Computed values

r2SCAN+rVV10 run on a-SnO2, reaction Sn-O + NH3 → Sn-NH2 + H-O of one molecule with one Sn-O bond, before reaction, with the molecule by one 2.05 Å bond chosen for a low TS, which joins the attacked Sn (5 O neighbours) and the leaving O (3 Sn neighbours, at 106° and 126° to the bond) (remark: a learned potential made the glass; other bonds change too) finished: attacked-Sn Bader charge = 2.49 e, Bader charge on the leaving O atom = -1.27 e, QTAIM charge of the molecule's N atom = -1.38 e, net atomic charge of the transferred H from Bader analysis = 0.53 e